- LiPt2Al in P4/mmm: PBEsol phonon-limited resistivity along the most conductive direction at room temperature 3.52 μΩ cm, ρ_max/ρ_min over crystal directions 1.43, square-wire resistivity ρ (w = 8 nm, T = 300 K) 11.0 μΩ cm
- CsCl-type LuCd in Pm-3m: PBEsol phonon-limited resistivity along the most conductive direction at room temperature 18.84 μΩ cm, ρ_max/ρ_min over crystal directions 1.00, Ziman resistivity ρe-ph at T = 77 K 3.91 μΩ cm, temperature coefficient of resistivity (TCR) due to electron-phonon scattering at room temperature 0.34 % per K, Drude relaxation time at room temperature 11.1 fs, DFT-PBEsol intraband plasma frequency 4.84 eV